{"formula": "Pd14ZnAl", "sg": "P4/mmm, No. 123", "xc": "r2SCAN", "density of states within about 0.4 eV of the Fermi level [states/eV per atom]": 1.047}
{"formula": "CaAgGe2", "sg": "P21/m", "xc": "r2SCAN", "shortest distance between two atoms [Å]": 2.445}